Calculated properties

Task: estimate the GFN1-xTB (tight binding) result for B1 gallium arsenide.
Answer: Hill shear modulus 21.50 GPa, VRH Young's modulus 58.34 GPa, energy relative to zinc blende 213.9 meV/atom, Poisson's ratio (Voigt–Reuss–Hill average) 0.357, longitudinal sound velocity vl (polycrystalline) 3.978 km s⁻¹ and polycrystalline transverse sound velocity 1.876 km s⁻¹
In experiments on GaAs (F-43m), the Young's modulus is 119 GPa (single crystal), the Poisson's ratio is 0.24, the longitudinal speed of sound is 5150 m/s and the transverse speed of sound is 3.35 km/s (single crystal, 300 K, piezoelectrically active shear mode). In experiments on GaAs (zincblende, F-43m), the shear modulus is 48.8 GPa (isotropic polycrystal average).

Task: estimate the GGA-PBEsol result for PbSi2C3 (P3m1).
Answer: Hill shear modulus 115.9 GPa, VRH Young's modulus 282.8 GPa, elastic stiffness coefficient c11 341.4 GPa, elastic stiffness coefficient c12 85.52 GPa and elastic stiffness coefficient c13 63.59 GPa

Q: What does LDA give for MgSnCSe (R3m, #160)?
A: The Hill shear modulus is 13.29 GPa, the VRH Young's modulus is 36.76 GPa, the elastic stiffness coefficient c11 is 92.40 GPa, the elastic stiffness coefficient c12 is 46.73 GPa, the elastic stiffness coefficient c13 is 24.54 GPa and the elastic stiffness coefficient c33 is 95.05 GPa.

Q: What does PET-OMat-S (machine-learned potential) give for Hf₄S₅Se₂Te (Cm, #8)?
A: The Hill shear modulus is 25.52 GPa, the VRH Young's modulus is 63.62 GPa, the Poisson's ratio (Voigt–Reuss–Hill average) is 0.247, the longitudinal sound velocity vl (polycrystalline) is 3.449 km s⁻¹, the polycrystalline transverse sound velocity is 2.000 km s⁻¹ and the elastic Debye temperature θD is 225.5 K.

Q: What does EAM (force field) give for FePtNi₂ (C2/m, #12)?
A: The Hill shear modulus is 58.28 GPa, the VRH Young's modulus is 158.5 GPa, the Poisson's ratio (Voigt–Reuss–Hill average) is 0.360, the longitudinal sound velocity vl (polycrystalline) is 4.495 km s⁻¹, the polycrystalline transverse sound velocity is 2.104 km s⁻¹ and the elastic Debye temperature θD is 311.4 K.

Task: estimate the MACE-MPA-0 (machine-learned potential) result for NiRu₂ (I4/mmm, #139).
Answer: Hill shear modulus 130.9 GPa, VRH Young's modulus 334.5 GPa, elastic stiffness coefficient c11 448.1 GPa, elastic stiffness coefficient c12 125.1 GPa, elastic stiffness coefficient c13 188.5 GPa and elastic stiffness coefficient c33 360.0 GPa

Task: estimate the GGA-PBE result for SrSnHf₂O₆ (P4/mmm, #123).
Answer: Hill shear modulus 89.57 GPa, VRH Young's modulus 227.6 GPa, elastic stiffness coefficient c11 329.5 GPa, elastic stiffness coefficient c12 83.11 GPa and elastic stiffness coefficient c13 82.22 GPa

Q: What does GGA-PBE give for ZrPtSi (Pnma, #62)?
A: The Hill shear modulus is 101.7 GPa and the VRH Young's modulus is 257.5 GPa.

Task: estimate the PET-OMat-S+D3(BJ) (machine-learned potential) result for InGa3S4 (P3m1).
Answer: Hill shear modulus 21.09 GPa, VRH Young's modulus 52.31 GPa, elastic stiffness coefficient c11 100.7 GPa, elastic stiffness coefficient c12 28.30 GPa, elastic stiffness coefficient c13 10.80 GPa and elastic stiffness coefficient c33 39.13 GPa

Task: estimate the GGA-PBEsol result for chalcopyrite silver aluminum selenide.
Answer: Hill shear modulus 17.91 GPa, VRH Young's modulus 49.03 GPa, elastic stiffness coefficient c11 80.68 GPa, elastic stiffness coefficient c12 55.14 GPa and elastic stiffness coefficient c13 54.33 GPa

Task: estimate the MACE-MPA-0 (machine-learned potential) result for Co6PbSb (P4/mmm).
Answer: Hill shear modulus 55.37 GPa, VRH Young's modulus 149.1 GPa, elastic stiffness coefficient c11 204.8 GPa, elastic stiffness coefficient c12 136.6 GPa, elastic stiffness coefficient c13 142.1 GPa and elastic stiffness coefficient c33 205.5 GPa

Q: What does PBE+D3(BJ) give for Se (P3121)?
A: The Hill shear modulus is 18.95 GPa, the VRH Young's modulus is 46.25 GPa, the energy difference ΔE with respect to the P3221 phase is 0.00 meV/atom and the Poisson's ratio (Voigt–Reuss–Hill average) is 0.220.
Experiment gives it a shear modulus of 6.6 GPa (trigonal gray, polycrystal), a Young's modulus of 23.4 GPa (trigonal, isotropic value calculated from elastic data) and a Poisson's ratio of 0.27.

Task: estimate the revPBE+D3(BJ) result for In2SeS (P-3m1).
Answer: Hill shear modulus 18.09 GPa, VRH Young's modulus 46.43 GPa, elastic stiffness coefficient c11 67.27 GPa, elastic stiffness coefficient c12 24.85 GPa and elastic stiffness coefficient c13 20.00 GPa

Q: What does LDA give for lanthanum arsenide (F-43m, #216)?
A: The Hill shear modulus is 2.01 GPa, the VRH Young's modulus is 5.95 GPa and the energy difference ΔE vs. the rock salt (B1) structure is 595.3 meV/atom.

Q: What does PET-MAD-S 1.6+D3(BJ) (machine-learned potential) give for InGaAlAs₃ (P3m1, #156)?
A: The Hill shear modulus is 33.51 GPa, the VRH Young's modulus is 85.52 GPa, the elastic stiffness coefficient c11 is 113.5 GPa, the elastic stiffness coefficient c12 is 40.01 GPa, the elastic stiffness coefficient c13 is 34.61 GPa and the elastic stiffness coefficient c33 is 127.1 GPa.

Task: estimate the PET-OMat-S (machine-learned potential) result for GdY (R-3m, #166) (remark: not the ground state).
Answer: Hill shear modulus 15.77 GPa, VRH Young's modulus 40.90 GPa, elastic stiffness coefficient c11 61.62 GPa, elastic stiffness coefficient c12 23.28 GPa, elastic stiffness coefficient c13 17.10 GPa and elastic stiffness coefficient c33 63.62 GPa